First-principles data

r2SCAN+U predicts that gallium vanadate [C222₁, no. 20] has a magnetization M of 0.00 Bohr magnetons per atom.
DFT-r2SCAN predicts that SrSmNiO4 [I4mm] (remark: 4f moments left out; the magnetic order is undecided) has a largest atom-resolved magnetic moment of 0.98 μB, a volume magnetization μ0M of 0.00 T, a Fermi-level spin polarization magnitude of 0.00 % and a ferromagnetic stabilization energy relative to the lowest competing magnetic order of -3.8 meV per magnetic atom.
RPBE gives the (0001) facet of PdCa₉ [P-31m, no. 162] an Ead of H using RPBE of -0.63 eV, an OH adsorption energy (RPBE) of -2.24 eV and an E_ads(H) − E_ads(OH) (RPBE) of 1.62 eV.
Boltzmann equation in the hybrid HSE06 gives Au₃FeCo₂O₆ [C2/m, no. 12] (temperature: 300) (remark: without scattering by spins, k-mesh untested) a Tr(κph)/3 at 300 K at the HSE06 level of 27.9 W/m-K, a min. principal κL (300 K, BTE, HSE06) of 24.41 W/m-K and a κph anisotropy ratio (max/min, 300 K, HSE06-BTE) of 1.42.
DFT-HSE06 gives ZrAl₃ZnN₅ [P2₁, no. 4] a κL along a at 300 K (HSE06, BTE) of 24.04 W/m-K, a BTE-calculated LTC along the b axis at 300 K using HSE06 of 28.41 W/m-K, a HSE06 lattice thermal conductivity κ_lat in the c direction at 300 K from the phonon Boltzmann equation of 23.84 W/m-K, a κ-weighted median phonon MFP (HSE06, BTE, 300 K) of 240.1 nm, a direction-averaged LTC in the isotopically pure limit at 300 K (phonon BTE at the HSE06 level) of 26.26 W/m-K and a four-phonon scattering rate normalized to the total rate for heat-carrying phonons at 300 K (BTE at the HSE06 level) of 2.8 %.
r2SCAN+rVV10 gives the (100) surface of Rb2TlP7 [P1] (remark: perhaps lowered by a distortion) a surface energy of 0.22 J m-2.
DFT-r2SCAN gives RhGe₂ [Fm-3m, no. 225] a bulk modulus B0 of 140 GPa.
anisotropic Eliashberg theory in r2SCAN gives Rh₂SrB₂ [Fddd, no. 70] (spin-orbit: if heavy) a r2SCAN superconducting critical temperature from the anisotropic Eliashberg equations with any spin–orbit coupling (SOC) correction applied of 0.0 K.
DFT-HSE06 gives GaCd₂F₇ [P2₁/c, no. 14] a minimum vertical separation between the two lowest conduction bands near the CBM (HSE06, up to 5 eV) of 1.58 eV.
G0W0 with spin-orbit coupling gives SnIn₂MgP₄ [I-42m, no. 121] a theoretical band-gap energy of 1.87 eV.
r2SCAN, of the electrons alone, at long wavelengths gives LiSbSe₂ [Fd-3m, no. 227] a birefringence δ of 0.000 and a refraction index of 3.485.
r2SCAN, for the best-conducting or the mean polarisation gives Ti₃ScLi₄O₈ [P-4m2, no. 115] a lowest plasmon energy (best-conducting or mean polarization) of 2.08 eV.
the Boltzmann equation for a metal (on r2SCAN's electron-phonon coupling, with PBEsol's spin-orbit correction) predicts that PtPdMg₄ [I422, no. 97] (spin-orbit: if heavy) has a resistivity due to phonon scattering at 300 K, calculated with the r2SCAN functional and any correction for spin-orbit interaction of 13.59 μΩ·cm, a lowest principal value of ρe-ph at 300 K from r2SCAN with any correction for spin-orbit interaction of 11.57 μΩ·cm, a resistivity along the most resistive direction divided by that along the least resistive (r²SCAN, any spin-orbit correction included) of 1.80, a r2SCAN electron mean free path at 300 K, including any spin-orbit correction of 18.9 nm, an electron momentum relaxation time at 300 K (Drude model) of 28.7 fs and a r2SCAN resistivity of a square wire of width 8 nm at 300 K, including any spin-orbit correction of 39.9 μΩ·cm.
DFT-r2SCAN predicts that the (011) facet of Hg₂As₃P [Pc, no. 7] has a surface energy of 0.26 J m-2.
r2SCAN+U gives Pd₄NiO₅ [Cccm, no. 66] a largest atom-resolved magnetic moment of 1.60 μB, a volume magnetization μ0M of 0.00 T, a Fermi-level spin polarization magnitude of 0.00 % and a ferromagnetic stabilization energy relative to the lowest competing magnetic order of -7 meV per magnetic atom.
DFT-r2SCAN predicts that the (221) facet of Cu₄HfSi₂ [P4₂/mnm, no. 136] has a surface energy of 1.71 J m-2.